Computed values

harmonic transition-state theory on rev-vdW-DF2 gives RhCl(CO)* → RhCl* + CO* on Al/Rh-terminated RhAl(110) (remark: this method missed its lab check on barriers) a lg(k_fwd/s⁻¹) at 200 °C of 3.8, a lg(k_fwd/s⁻¹) at 300 °C of 5.4, a lg(k_fwd/s⁻¹) at 400 °C of 6.5 and a lg(k_rev/s⁻¹) at 300 °C, site-normalised, unit coverages of 9.9. harmonic transition-state theory on rev-vdW-DF2 gives CH₂C(O)CC(C)O(a) → CHC(O)CC(C)O(a) + H(a) on the Mo(321) facet (remark: this method missed its lab check on barriers) a lg(k_fwd/s⁻¹) at 200 °C of 10.1, a lg(k_fwd/s⁻¹) at 300 °C of 10.7, a lg(k_fwd/s⁻¹) at 400 °C of 11.1 and a lg(k_rev/s⁻¹) at 300 °C, site-normalised, unit coverages of 4.6. harmonic transition-state theory on RPBE//rev-vdW-DF2 predicts that Ir(PF₃)₄* → Ir(PF₃)₃* + PF₃* on Al/Ir-terminated IrAl(110) (remark: the saddle is mainly another motion than the bond's breaking) has a lg(k_fwd/s⁻¹) at 200 °C of 11.0, a lg(k_fwd/s⁻¹) at 300 °C of 11.2, a lg(k_fwd/s⁻¹) at 400 °C of 11.3 and a lg(k_rev/s⁻¹) at 300 °C, site-normalised, unit coverages of -12.4. harmonic transition-state theory on optB88-vdW//rev-vdW-DF2 gives dissociation of adsorbed CH₃I into CH₃* and I* on Si-terminated NbSi₂(101̄2) (remark: the same calculation in rev-vdW-DF2 missed its lab check on barriers) a lg(k_fwd/s⁻¹) at 200 °C of 5.8, a lg(k_fwd/s⁻¹) at 300 °C of 7.0, a lg(k_fwd/s⁻¹) at 400 °C of 7.9, a lg(k_rev/s⁻¹) at 300 °C, site-normalised, unit coverages of -7.1 and a reactive sticking coefficient at 300 °C (log10) of -2.6. harmonic transition-state theory on optB88-vdW//rev-vdW-DF2 gives the reaction Ni(CH2CHCH2)(Cp)* → Ni(cyclo[CCHCHCHCH])(CH2CHCH2)* + H* on Ni-terminated δ-Ni2Si(100) (axes b < a < c) (remark: the same calculation in rev-vdW-DF2 missed its lab check on barriers; close to its periodic image, so may depend on the cell's size; the barrier may be too low, as DFT didn't follow the whole path) a lg(k_fwd/s⁻¹) at 200 °C of -1.3, a lg(k_fwd/s⁻¹) at 300 °C of 1.3, a lg(k_fwd/s⁻¹) at 400 °C of 3.1, a lg(k_rev/s⁻¹) at 300 °C, site-normalised, unit coverages of 1.4 and a reactive sticking coefficient at 300 °C (log10) of 0.0. harmonic transition-state theory on optB88-vdW//rev-vdW-DF2 gives the reaction CH3NC(CH3)NCH* + O* → CH3NC(CH3)NC* + OH* on Ni(111) (remark: the same calculation in rev-vdW-DF2 missed its lab check on barriers) a log10 of the forward rate constant in s⁻¹ at 200 °C, per site at unit coverages of -0.2, a log10 of the forward rate constant in s⁻¹ at 300 °C, per site at unit coverages of 2.2, a log10 of the forward rate constant in s⁻¹ at 400 °C, per site at unit coverages of 3.9 and a lg(k_rev/s⁻¹) at 300 °C, site-normalised, unit coverages of 0.1. harmonic transition-state theory on RPBE//rev-vdW-DF2 gives CH₂C(O)CHC(CH₂)O* → CH₂CCHC(CH₂)O* + O* on the Ni/Si-terminated NiSi(010) surface (lattice parameters b < a < c) a lg(k_fwd/s⁻¹) at 200 °C of -2.0, a lg(k_fwd/s⁻¹) at 300 °C of 0.7, a lg(k_fwd/s⁻¹) at 400 °C of 2.6 and a lg(k_rev/s⁻¹) at 300 °C, site-normalised, unit coverages of -5.4. harmonic transition-state theory on RPBE//rev-vdW-DF2 gives CHNH₂* → CHNH* + H* on Hf/N-terminated HfN(100) a lg(k_fwd/s⁻¹) at 200 °C of 9.5, a lg(k_fwd/s⁻¹) at 300 °C of 10.2 and a lg(k_fwd/s⁻¹) at 400 °C of 10.6. harmonic transition-state theory on RPBE//rev-vdW-DF2 predicts that Ta(NH₂)I₄* dissociation to Ta(NH₂)I₃* + I* over ε-TaN(101̄1) with N termination (remark: the barrier may be far too high, as the path may not begin at the reactant's lowest pose) has a lg(k_fwd/s⁻¹) at 200 °C of 5.0, a lg(k_fwd/s⁻¹) at 300 °C of 6.2, a lg(k_fwd/s⁻¹) at 400 °C of 7.1 and a lg(k_rev/s⁻¹) at 300 °C, site-normalised, unit coverages of -4.0. harmonic transition-state theory on optB88-vdW//rev-vdW-DF2 predicts that the reaction Ru(hfac)2(CO)2* → Ru(hfac)2(CO)* + CO* on Ru(0001) (hfac: hexafluoroacetylacetonate) (remark: the same calculation in rev-vdW-DF2 missed its lab check on barriers) has a lg(k_fwd/s⁻¹) at 200 °C of 8.7, a lg(k_fwd/s⁻¹) at 300 °C of 9.5, a lg(k_fwd/s⁻¹) at 400 °C of 10.0, a lg(k_rev/s⁻¹) at 300 °C, site-normalised, unit coverages of -4.1 and a reactive sticking coefficient at 300 °C (log10) of 0.0. harmonic transition-state theory on optB88-vdW//rev-vdW-DF2 predicts that the reaction CH3OH* → CH2OH* + H* on Si-terminated MnP-type RhSi(011) (axes b < a < c) (remark: the same calculation in rev-vdW-DF2 missed its lab check on barriers) has a lg(k_fwd/s⁻¹) at 200 °C of -2.6, a lg(k_fwd/s⁻¹) at 300 °C of -0.1, a lg(k_fwd/s⁻¹) at 400 °C of 1.7, a lg(k_rev/s⁻¹) at 300 °C, site-normalised, unit coverages of 1.3 and a reactive sticking coefficient at 300 °C (log10) of -8.8. harmonic transition-state theory on optB88-vdW//rev-vdW-DF2 gives N₂H₄(a) → NH₂NH(a) + H(a) on the Ir(211) facet (remark: the same calculation in rev-vdW-DF2 missed its lab check on barriers) a lg(k_fwd/s⁻¹) at 200 °C of 7.3, a lg(k_fwd/s⁻¹) at 300 °C of 8.3, a lg(k_fwd/s⁻¹) at 400 °C of 9.0, a lg(k_rev/s⁻¹) at 300 °C, site-normalised, unit coverages of 3.6 and a reactive sticking coefficient at 300 °C (log10) of 0.0. harmonic transition-state theory on RPBE//rev-vdW-DF2 gives scission of surface-bound SiH₂N(CH₃)₂ into surface-bound N(CH₃)₂ and SiH₂ on W(110) a lg(k_fwd/s⁻¹) at 200 °C of 10.5, a lg(k_fwd/s⁻¹) at 300 °C of 11.1, a lg(k_fwd/s⁻¹) at 400 °C of 11.5 and a lg(k_rev/s⁻¹) at 300 °C, site-normalised, unit coverages of 7.1. harmonic transition-state theory on optB88-vdW//rev-vdW-DF2 predicts that CH₃CH₂OH* + Cl* -> CH₃CH₂O* + HCl* on Co (0001) (remark: the same calculation in rev-vdW-DF2 missed its lab check on barriers) has a log10 of the forward rate constant in s⁻¹ at 200 °C, per site at unit coverages of 2.5, a log10 of the forward rate constant in s⁻¹ at 300 °C, per site at unit coverages of 4.3, a log10 of the forward rate constant in s⁻¹ at 400 °C, per site at unit coverages of 5.6 and a lg(k_rev/s⁻¹) at 300 °C, site-normalised, unit coverages of 10.7. harmonic transition-state theory on RPBE//rev-vdW-DF2 gives dissociation of adsorbed CH into adsorbed C and H atoms on the Co/Si-terminated CoSi₂(110) surface a lg(k_fwd/s⁻¹) at 200 °C of -5.2, a lg(k_fwd/s⁻¹) at 300 °C of -1.9, a lg(k_fwd/s⁻¹) at 400 °C of 0.4 and a lg(k_rev/s⁻¹) at 300 °C, site-normalised, unit coverages of 5.7. harmonic transition-state theory on RPBE//rev-vdW-DF2 gives the reaction SiH3I* → SiH3* + I* on Si-terminated tetragonal WSi2(112) (remark: the reactant is unbound in this method, so this means little) a lg(k_fwd/s⁻¹) at 200 °C of 9.8, a lg(k_fwd/s⁻¹) at 300 °C of 10.1 and a lg(k_fwd/s⁻¹) at 400 °C of 10.4. harmonic transition-state theory on rev-vdW-DF2 gives the reaction CH2NH2* → CHNH2* + H* on Cu(111) (remark: this method missed its lab check on barriers) a lg(k_fwd/s⁻¹) at 200 °C of 4.2, a lg(k_fwd/s⁻¹) at 300 °C of 5.9, a lg(k_fwd/s⁻¹) at 400 °C of 7.0 and a lg(k_rev/s⁻¹) at 300 °C, site-normalised, unit coverages of 8.6. harmonic transition-state theory on optB88-vdW//rev-vdW-DF2 predicts that the reaction TiI4* → TiI3* + I* on Si-terminated C54-TiSi2(111) precovered with 10.3 Cl per nm² (1.36 nm² cell) (remark: the same calculation in rev-vdW-DF2 missed its lab check on clean surfaces' barriers; the surface itself rearranges; the layer rearranges into a lower form than its reference; it may split as it lands; the layer has a lower arrangement that the search missed; counts from the reactant's rearranged layer; the top may be too high, as its layer is in a higher form than the reactant's; may include a further rebuilding of the surface; may be too fast, as any rise to the separated fragments isn't counted) has a lg(k_fwd/s⁻¹) at 200 °C of -2.5, a lg(k_fwd/s⁻¹) at 300 °C of 0.1 and a lg(k_fwd/s⁻¹) at 400 °C of 1.9. harmonic transition-state theory on r2SCAN+rVV10//rev-vdW-DF2 predicts that scission of surface-bound CHCOH into surface-bound COH and CH on Rh(111) (remark: the same calculation in rev-vdW-DF2 missed its lab check on barriers; no saddle, as the path falls straight to the products; the slab's lower magnetic state isn't used) has a lg(k_fwd/s⁻¹) at 200 °C of 8.8, a lg(k_fwd/s⁻¹) at 300 °C of 9.4, a lg(k_fwd/s⁻¹) at 400 °C of 9.9, a lg(k_rev/s⁻¹) at 300 °C, site-normalised, unit coverages of 2.5 and a reactive sticking coefficient at 300 °C (log10) of 0.0. harmonic transition-state theory on r2SCAN+rVV10//rev-vdW-DF2 predicts that the reaction SiF2I* → SiF2* + I* on Si-terminated TaSi2(10-12) (remark: the same calculation in rev-vdW-DF2 missed its lab check on barriers) has a lg(k_fwd/s⁻¹) at 200 °C of 11.2, a lg(k_fwd/s⁻¹) at 300 °C of 11.5 and a lg(k_fwd/s⁻¹) at 400 °C of 11.7. harmonic transition-state theory on optB88-vdW//rev-vdW-DF2 predicts that the reaction SiCl3N(C(CH3)(NCH3))(CH3)* → Me-amd* + SiCl3* on Si-terminated IrSi(011) (axes b < a < c) (Me-amd: N,N'-dimethylacetamidinate) (remark: the same calculation in rev-vdW-DF2 missed its lab check on barriers; a lower, chelated state may have been missed; only an estimate, as no saddle converged) has a lg(k_fwd/s⁻¹) at 200 °C of 7.1, a lg(k_fwd/s⁻¹) at 300 °C of 8.1 and a lg(k_fwd/s⁻¹) at 400 °C of 8.8. harmonic transition-state theory on optB88-vdW//rev-vdW-DF2 predicts that the reaction Al(N(CH3)2)(iPr-amd)* → Al(N(CH3)2)* + iPr-amd* on Al/Co-terminated CoAl(110) (iPr-amd: N,N'-diisopropylacetamidinate) (remark: the same calculation in rev-vdW-DF2 missed its lab check on barriers; the program warned about an electronic state) has a lg(k_fwd/s⁻¹) at 200 °C of 0.8, a lg(k_fwd/s⁻¹) at 300 °C of 2.9, a lg(k_fwd/s⁻¹) at 400 °C of 4.3 and a lg(k_rev/s⁻¹) at 300 °C, site-normalised, unit coverages of 8.1. harmonic transition-state theory on r2SCAN+rVV10//rev-vdW-DF2 gives the reaction SiH2N(CH3)2* → N(CH3)2* + SiH2* on Si-terminated TiSi(210) (axes b < c < a) (remark: the same calculation in rev-vdW-DF2 missed its lab check on barriers) a lg(k_fwd/s⁻¹) at 200 °C of 3.6, a lg(k_fwd/s⁻¹) at 300 °C of 5.4, a lg(k_fwd/s⁻¹) at 400 °C of 6.6 and a lg(k_rev/s⁻¹) at 300 °C, site-normalised, unit coverages of 9.1. harmonic transition-state theory on optB88-vdW//rev-vdW-DF2 predicts that Mo(HCl)(NH₂)Cl₂* dissociation to Mo(NH₂)Cl₂* + HCl* on β-Mo₂N(001) (Mo/N termination) (remark: the same calculation in rev-vdW-DF2 missed its lab check on barriers; the barrier may be far too high, as the path may not begin at the reactant's lowest pose; further bonds break past the saddle) has a lg(k_fwd/s⁻¹) at 200 °C of 6.6, a lg(k_fwd/s⁻¹) at 300 °C of 7.6, a lg(k_fwd/s⁻¹) at 400 °C of 8.4 and a lg(k_rev/s⁻¹) at 300 °C, site-normalised, unit coverages of 7.6. harmonic transition-state theory on rev-vdW-DF2 gives decomposition of surface-bound RuCl₂ to RuCl* and Cl* on Ru/Si-terminated CsCl-type RuSi (110) (remark: this method missed its lab check on barriers) a lg(k_fwd/s⁻¹) at 200 °C of 3.4, a lg(k_fwd/s⁻¹) at 300 °C of 5.1, a lg(k_fwd/s⁻¹) at 400 °C of 6.3 and a lg(k_rev/s⁻¹) at 300 °C, site-normalised, unit coverages of 8.9. harmonic transition-state theory on rev-vdW-DF2 predicts that the reaction AlH(N(CH3)3)* → AlH* + N(CH3)3* on Al-terminated γ-TiAl(110) (remark: this method missed its lab check on barriers) has a lg(k_fwd/s⁻¹) at 200 °C of 9.8, a lg(k_fwd/s⁻¹) at 300 °C of 10.4, a lg(k_fwd/s⁻¹) at 400 °C of 10.9 and a lg(k_rev/s⁻¹) at 300 °C, site-normalised, unit coverages of 7.5. harmonic transition-state theory on r2SCAN+rVV10//rev-vdW-DF2 predicts that the reaction SiHCl3* → SiCl3* + H* on Si-terminated NiSi2(111) (remark: the same calculation in rev-vdW-DF2 missed its lab check on barriers) has a lg(k_fwd/s⁻¹) at 200 °C of 6.4, a lg(k_fwd/s⁻¹) at 300 °C of 7.4, a lg(k_fwd/s⁻¹) at 400 °C of 8.1, a lg(k_rev/s⁻¹) at 300 °C, site-normalised, unit coverages of -0.7 and a reactive sticking coefficient at 300 °C (log10) of -5.3. harmonic transition-state theory on optB88-vdW//rev-vdW-DF2 predicts that the reaction CH2OH* → CHOH* + H* on Si-terminated Mo3Si(110) (remark: the same calculation in rev-vdW-DF2 missed its lab check on barriers) has a lg(k_fwd/s⁻¹) at 200 °C of 3.9, a lg(k_fwd/s⁻¹) at 300 °C of 5.5, a lg(k_fwd/s⁻¹) at 400 °C of 6.7 and a lg(k_rev/s⁻¹) at 300 °C, site-normalised, unit coverages of 10.3. harmonic transition-state theory on RPBE//rev-vdW-DF2 predicts that the reaction Ru(acac)(CO)2* → Ru(CO)2* + acac* on Al-terminated RuAl(100) (acac: acetylacetonate) (remark: an earlier saddle may be higher) has a lg(k_fwd/s⁻¹) at 200 °C of 13.0, a lg(k_fwd/s⁻¹) at 300 °C of 13.1, a lg(k_fwd/s⁻¹) at 400 °C of 13.1 and a lg(k_rev/s⁻¹) at 300 °C, site-normalised, unit coverages of 9.3. harmonic transition-state theory on rev-vdW-DF2 predicts that the elementary step SiH₂CH₃(ad) → CH₃(ad) + SiH₂(ad) on HfSi(210) terminated by Si atoms (axis order b < c < a) (remark: this method missed its lab check on barriers; the barrier may be far too high, as the path may not begin at the reactant's lowest pose) has a lg(k_fwd/s⁻¹) at 200 °C of 0.4, a lg(k_fwd/s⁻¹) at 300 °C of 2.6, a lg(k_fwd/s⁻¹) at 400 °C of 4.1 and a lg(k_rev/s⁻¹) at 300 °C, site-normalised, unit coverages of 8.3. harmonic transition-state theory on r2SCAN+rVV10//rev-vdW-DF2 gives the reaction Ti(CH3)Cp2* → Ti(CH3)(Cp)* + (Cp)* on Al-terminated Al3Ti(110) (remark: the same calculation in rev-vdW-DF2 missed its lab check on barriers; may include the slab's own magnetism; DFT didn't follow the whole path) a lg(k_fwd/s⁻¹) at 200 °C of 1.3, a lg(k_fwd/s⁻¹) at 300 °C of 3.5, a lg(k_fwd/s⁻¹) at 400 °C of 5.1 and a lg(k_rev/s⁻¹) at 300 °C, site-normalised, unit coverages of 0.7. harmonic transition-state theory on rev-vdW-DF2 predicts that Pt(CH₂CHCH₂)₂_ads + H_ads → Pt(CH₂CHCH₂)_ads + CH₃CHCH₂_ads over PtSi(011) with Si termination (cell axes b < a < c) (remark: this method missed its lab check on barriers; the saddle is only one stage's, and another may be higher; DFT didn't follow the whole path) has a log10 of the forward rate constant in s⁻¹ at 200 °C, per site at unit coverages of -6.2, a log10 of the forward rate constant in s⁻¹ at 300 °C, per site at unit coverages of -2.9, a log10 of the forward rate constant in s⁻¹ at 400 °C, per site at unit coverages of -0.6 and a lg(k_rev/s⁻¹) at 300 °C, site-normalised, unit coverages of -3.3.